Computed values

The point defect V_O in rutile TiO2 (space group P42/mnm) (charge +1, spin 1/2, about Cs symmetry, nucleus: Ti with 6 O at 1.87 to 2.02 Å, 2.82 Å from the atom with the most spin) was studied in r2SCAN on HSE06 geometries (remark: hardly checked against measurements for such a metal; the defect's images may have set the spin's place; its structure isn't quite that of the measured centre; the orbital term is left out, and may be large; in a test radical the isotropic part was over 25% off the all-electron value), where its axial ⁴⁷Ti hyperfine coupling b (A∥ = a + 2b) equals -1.97 MHz.